## gas-phase reaction TiCl4(NMe3) → TiCl4 + NMe3
a collision-limit estimate on ωB97M-V//PBE0-D3(BJ) results
remark: not checked against measurements; at the collision or kT/h limit
log10 of an upper bound on the high-pressure rate constant in s⁻¹ at 400 °C: 13.1

## the gas-phase reaction Zr(NEt2)(OMe)3 → Zr(NEt2)(OMe)2 + OMe
a collision-limit estimate on CCSD(T)//PBE0-D3(BJ) results
remark: not checked against measurements
log10 of an upper bound on the high-pressure rate constant in s⁻¹ at 200 °C: -32.9
log10 of an upper bound on the high-pressure rate constant in s⁻¹ at 300 °C: -23.7
log10 of an upper bound on the high-pressure rate constant in s⁻¹ at 400 °C: -17.3

## gas-phase reaction WF5(NMe2) → WF5 + NMe2
a collision-limit estimate on CCSD(T)//PBE0-D3(BJ) results
remark: not checked against measurements
log10 of an upper bound on the high-pressure rate constant in s⁻¹ at 200 °C: -14.4
log10 of an upper bound on the high-pressure rate constant in s⁻¹ at 300 °C: -8.4
log10 of an upper bound on the high-pressure rate constant in s⁻¹ at 400 °C: -4.1

## gas-phase reaction Ta(nPr)Cl4 → TaCl4 + nPr
a collision-limit estimate on ωB97M(2)//PBE0-D3(BJ) results
remark: not checked against measurements
log10 of an upper bound on the high-pressure rate constant in s⁻¹ at 200 °C: -4.7
log10 of an upper bound on the high-pressure rate constant in s⁻¹ at 300 °C: -0.4
log10 of an upper bound on the high-pressure rate constant in s⁻¹ at 400 °C: 2.7